First-principles data

## Li1 Mg8 Pd2 Pt4 Zn1 (P2/m, monoclinic)
PET-MAD-S 1.6 (machine-learned potential) results
G_VRH: 35.76 GPa
aggregate Young's modulus Y (VRH): 94.24 GPa
ν_VRH: 0.318
longitudinal sound velocity vl (polycrystalline): 4.022 km s⁻¹
polycrystalline shear wave velocity: 2.080 km s⁻¹
θD^el: 276.2 K

## Hg5 Se4 Te1 (R3m, rhombohedral)
Stillinger-Weber (force field) results
G_VRH: 17.07 GPa
aggregate Young's modulus Y (VRH): 45.84 GPa
elastic stiffness coefficient c11: 72.19 GPa
elastic stiffness coefficient c12: 37.06 GPa
elastic stiffness coefficient c13: 35.27 GPa
elastic stiffness coefficient c33: 78.01 GPa